DFT results

* Ag1 Al3 Cu1(110) slab [I4mm], 11.9 Å thick film: r²SCAN (remark: doubtful) density of states within about 0.2 eV of the Fermi level 0.464 states/eV per atom
* Bi2 Sc3 Se1 [C2/m], V_Bi⁰ (site 3 of 3), supercell of 36 atoms: r²SCAN mean outward shift of the defect site's first shell of neighbours 0.045 Å, largest shift of a host atom 0.108 Å
* chalcostibite CuSbS2, Pt_Cu, 1/8 substitution: r²SCAN lattice constant a 6.132 Å, lattice constant b 3.784 Å, lattice constant c 14.70 Å, mean distance from the doped site to its 4 nearest neighbours 2.483 Å, change in volume per atom 1.491 %
* Si7C5Ge2 [Imm2], Sn substituting for Ge, 1 in 4: PBEsol density of states within about 0.4 eV of the Fermi level 0.153 states/eV per atom